## Si3H8* → SiH3SiHSiH3* + H* on Si-terminated NbSi2(10-12) with 13.7 Si/nm² preadsorbed, periodic surface cell of 1.53 square nanometres
rev-vdW-DF2 results
remark: the layer has a lower arrangement that the search missed
Si-H distance in the transition state (breaking bond): 1.74 Å
magnitude of the transition state's imaginary frequency (rigid slab): 199 cm-1
net Bader charge on the adsorbate in the transition state: -0.28 e
zero-point correction to the forward barrier: -0.07 eV